First-principles data

The reaction Si-O + H2O → Si-OH + H-O of one molecule with one Si-O bond in amorphous phase of SiO$_{2}$ (reactant geometry with the molecule by one typical bond, r(Si–O) = 1.62 Å, θ(Si–O–Si) = 128°, CN(attacked Si) = 4 O, CN(leaving O) = 2 Si) was studied in r2SCAN+rVV10 (remark: a learned potential made the glass), where its distance between the attacked Si and the leaving O equals 1.63 Å, its Si–O distance (attacked atom to the molecule's O) equals 3.46 Å, its internuclear distance r from the transferred H to the O of the attacking molecule equals 0.97 Å and its leaving O–transferred H separation equals 2.17 Å.